Computed values

monoclinic HfO2, pair made of an O monovacancy and substitutional Sr on the Hf site, charge -1, spin 1/2, on the O site with 3 Hf at a mean 2.08 Å, about C1 symmetry, nucleus: O with 3 Hf at 2.06 to 2.13 Å, 2.13 Å from the atom with the most spin by HSE06 → ¹⁷O hyperfine coupling (Axx + Ayy + Azz)/3 -8.73 MHz, anisotropic ¹⁷O hyperfine coupling constant b (A∥ = a + 2b) -2.45 MHz, ¹⁷O quadrupole coupling constant 0.81 MHz, ηQ 0.83, Voronoi spin population of the atom 0.037 electrons, s-projected spin magnetization within the atom's PAW sphere 0.001 electrons
splitting of surface-bound CH3CH(CH3)OH into surface-bound CH3CH(CH2)OH and H on the iridium (111) surface already carrying 1.9 cyclopentadienyl ligands per square nanometer, 1.61 nm² cell by RPBE//rev-vdW-DF2 (remark: the layer has a lower arrangement that the search missed; it binds differently on the clean surface; the clean surface's cell may differ in width) → change in apparent activation energy relative to the clean surface, both measured from the gas phase 0.58 eV
Ru2Al3 (space group I4/mmm), Br trapped at a vacancy of Ru, Br next to 4 Ru and 5 Al, one Al atom moved from its own site to a site of Ru, including the vacancy's formation, Br taken from Br2 gas, removed Ru referred to the pure element by r²SCAN (remark: not checked against measurements) → energy of solution ΔE_sol (ZPE not included) 4.44 eV, ZPE-corrected solution energy 4.47 eV
alpha-Al2O3 (space group R-3c), C on O's site next to Ca on Al's site, charge 0, spin 1/2, about C1 symmetry, nucleus: Ca with 5 O at 2.10 to 2.48 Å and 1 C at 2.31 Å, part of the defect, 2.31 Å from the atom with the most spin by HSE06 (remark: this charge is never the stable one; the isotropic part lacks core polarization) → smallest-magnitude principal value of the ⁴³Ca hyperfine tensor 1.01 MHz, ⁴³Ca principal hyperfine constant A2 (middle in magnitude) 3.47 MHz, Ca-43 hyperfine principal value with the largest modulus 3.77 MHz
am-SiO2 with 4.1 F per nm² of surface, etch step (*O)2SiF2 + CF3(g) → (*O)SiF2• + *OCF3 (CF3• breaking the Si-O back bond, from the O side; once the site has reacted with 1 HF), at a site where one Si atom starts bonded to F at 1.56, F at 1.57, O at 1.60, O at 1.60 Å, 1.45 nm² cell by transition-state theory on HSE06-D3(BJ)//r²SCAN+rVV10 (remark: this method missed its lab check on barriers; a structure isn't fully relaxed; one patch of a glass that a learned potential made; one site of one small amorphous model; semilocal DFT tends to lower or remove radicals' barriers; the surface is metastable, as it has a lower form) → log10 of the reaction rate per free site (s⁻¹) from the gas at 1 Torr and 25 °C -59.0, log10 of the reaction rate per free site (s⁻¹) from the gas at 1 Torr and 250 °C -33.0, log10 of the reaction rate per free site (s⁻¹) from the gas at 1 Torr and 600 °C -18.9
amorphous In-Zn oxide (In:Zn = 1:5), Zn atom (with a share of the trapped electrons; neighbours O at 1.93, 2.00 and 2.05 Å; nearest metal Zn at 2.59 Å; 1.72 Å from the defect) at an O vacancy (charge 0; the missing O was bonded to 1 In and 3 Zn; nearest metals Zn at 1.7 Å, Zn at 1.7 Å, Zn at 1.7 Å, In at 2.5 Å and In at 3.4 Å) by HSE06 ΔSCF on r²SCAN geometries (remark: not checked against measurements; a learned potential made the glass) → Zn 2p core-level binding energy shift relative to the Zn average in the defect-free film -0.02 eV
organosilicate glass (SiCOH) with CH2 as a quarter of its bridges (modelled as Si32C16O48H32), reaction Si-C + HBr → Si-Br + H-C of one molecule with one Si-C bond, at one 1.87 Å bond picked for a low transition state, with the attacked Si bonded to 2 O and 2 C, and the leaving C to 2 H and 2 Si at angles of 109°, 110° and 111° to the bond by PBE0-D3(BJ) on r²SCAN+rVV10 geometries (remark: barely checked against measurements; the glass is a bond-switching model; probably about 0.2 eV too low, to judge by coupled cluster on molecules; the highest of 2 saddles) → ΔE‡ (relative to the separated gas molecule and glass) 0.94 eV, reaction barrier measured from the molecule's most stable state beside the bond 1.48 eV
Si0.5Ge0.5(100) dimer row with OH on Si and H on Ge in every dimer, alternating side to side, loss peak (mostly the O-H stretch of OH bonded to Si) in the infrared difference spectrum (after less before, reacting groups only, field normal to the surface, 20 cm-1 line width) of the step O-H* + MoO2Cl2 → O-MoO2Cl* + HCl, 1.2 nm² cell by r²SCAN+rVV10 (remark: one random arrangement of the alloy; the product may have lower forms) → harm. freq. 3801 cm⁻¹
CoSi (space group P2_13), free-standing 1.1 nm thick (100) film, 20 atomic layers, both faces Co/Si-terminated and cut 0.87 Å above the next Co/Si layer, with 5.2 N atoms/nm² adsorbed in an ordered layer on the top face, 300 K, current along the less conductive in-plane <100> axis by r²SCAN (remark: not checked against measurements; magnetic here, unlike the bulk, perhaps spuriously; functionals differ widely on its moments; the adsorbed layer is unstable against desorbing as molecules) → ballistic-limit G/W 2.80 G₀/nm, G_ballistic/A 0.198 ×10¹⁵ S/m², ballistic conductance per unit area normalised by its bulk value 3.01, electrical conductivity normalized to the bulk value for the same constant relaxation time 3.12, percentage of ballistic conductance carried by majority-spin electrons 52 %, ballistic conductance normalised by that of the bare film for the same transport direction 1.20
zinc blende AlN co-doped with 4.17% Be and 4.17% Sn on the cation sites, stress-free, one quasi-random Al44Be2Sn2N48 cell by r²SCAN (remark: not checked against measurements) → unit-cell parameter a 4.380 angstrom
the reaction AlH(CH3)2I* → AlH(CH3)2* + I* on Al/Cu-terminated θ-CuAl2(101) by r²SCAN+rVV10//rev-vdW-DF2 (remark: the same calculation in rev-vdW-DF2 missed its lab check; a bond is so stretched that an adsorbate may be little more than its pieces; the barrier may be far too high, as the path may not begin at the reactant's lowest pose) → reaction barrier measured from the adsorbed reactant 0.56 eV
La atom dissolved interstitially in amorphous MgSiO3, charge 0, mean over cells' lowest sites by r²SCAN (remark: not checked against measurements; a learned potential made the glass; charge or spin leaves the guest in some cells; the glass settled further in some cells) → solution energy relative to bulk La -0.09 eV, solution energy relative to a free La atom -4.02 eV